| compound | system | theory | remark | quadrupole coupling C_Q of ²H [MHz] | field-gradient asymmetry η |
|---|---|---|---|---|---|
| In-Ga-Zn oxide (amorphous, 5:1:6 metal atomic ratio) | H atom (neighbours Zn at 1.74 Å (which has 3 O), In at 2.00 Å (4 O); nearest O at 2.73 and 2.74 Å) at an O vacancy holding one H (charge +1; as H on metal; the missing O was bonded to 3 In and 1 Zn; nearest metals Zn at 2.0 Å, In at 2.3 Å, In at 2.4 Å, In at 2.8 Å and In at 2.8 Å) | r²SCAN | such values missed their lab check, which had only other elements; a learned potential made the glass | 0.031 | 0.82 |
| amorphous gallium-zinc oxide (1:2 Ga:Zn) | H atom (neighbours Zn at 1.61 Å (which has 3 O), Zn at 1.62 Å (3 O); nearest O at 2.69 and 2.83 Å) at interstitial H (charge -1; as H on metal; nearest metals Zn at 1.6 Å, Zn at 1.6 Å, Ga at 3.0 Å, Zn at 3.5 Å and Zn at 3.6 Å) | HSE06 on r²SCAN geometries | such values missed their lab check, which had only other elements; a learned potential made the glass; usually not the lowest form at this charge; includes a lasting rearrangement of the glass | 0.085 | 0.33 |
| In-Ga-Zn oxide (amorphous, 2:3:1 metal atomic ratio) | H atom (of a hydroxyl; nearest O at 0.989 and 1.70 Å; its O has Ga at 1.87 Å (which has 4 O), In at 2.19 Å (6 O)) at interstitial H (charge -1; as a hydroxyl; nearest metals Ga at 2.5 Å, In at 2.7 Å, In at 2.8 Å, In at 3.0 Å and Ga at 3.0 Å) | r²SCAN | such values missed their lab check, which had only other elements; a learned potential made the glass; it may ionize in a larger cell; metals trap two of the electrons, and in HSE06 such forms are almost never as stable as charge +1 | 0.216 | 0.06 |
| amorphous In-Ga-Zn oxide (In:Ga:Zn = 1:4:1) | H atom (neighbours Ga at 1.58 Å (which has 3 O), Zn at 1.67 Å (3 O); nearest O at 2.27 and 2.65 Å) at an O vacancy holding one H (charge -1; as H on metal; the missing O was bonded to 1 In, 2 Ga and 1 Zn; nearest metals Ga at 1.7 Å, Zn at 2.1 Å, In at 2.3 Å, Ga at 2.6 Å and Ga at 3.4 Å) | r²SCAN | such values missed their lab check, which had only other elements; a learned potential made the glass; metals trap two of the electrons, and in HSE06 such forms are almost never as stable as charge +1; includes a lasting rearrangement of the glass | 0.106 | 0.14 |